DFT results

bare InP(110), surface In atom (bonded to 3 P, and to Cl of the adsorbate; 0.5 Å below the adsorbate-free surface's top heavy atom) beside intact adsorbed SiMe3Cl, coverage 0.68 per nm² / r2SCAN ΔSCF on r2SCAN+rVV10 geometries (remark: its lab check passed, but had no case like this; its calibration, in a metal, may not carry over) / In 3d5/2 binding energy (referenced to the vacuum level of the adsorbate-free surface, calibrated to one measured line): 449.46 eV
fluorinated bixbyite In₂O₃(111) surface (3.4 bridging F/nm²), surface In atom (bonded to 5 O, and to Cl of the adsorbate; 1.3 Å below the adsorbate-free surface's top heavy atom) beside reacted SiMe3Cl (split into C3H9FSi (with F from the slab, with no bond to the surface) and Cl (on In)), θ = 0.56 nm⁻² / PBEsol ΔSCF on r2SCAN+rVV10 geometries (remark: its lab check passed, but had no case like this; its calibration, in a metal, may not carry over; other products may be lower) / In 3d5/2 binding energy (referenced to the vacuum level of the adsorbate-free surface, calibrated to one measured line): 449.97 eV